Simulation summary

Crystal & Symmetry & Method & Isotropic shear modulus μ (Hill approximation) [GPa] & Young's modulus (Voigt–Reuss–Hill average) [GPa] & Maximum phonon frequency at Γ (simulation cell) [cm⁻¹] & Formation energy referenced to the I4mm phases of RuCo3Ni3 and FeCo3Ni3 [meV/atom] & Hill-averaged Poisson ratio & Longitudinal wave speed cL in a polycrystal [km s⁻¹] \\
\hline
Co6FeNi6Ru & Amm2 & SevenNet-0 (machine-learned potential) & 55.81 & 153.5 & 263.8 & -13.31 & 0.375 & 5.509 \\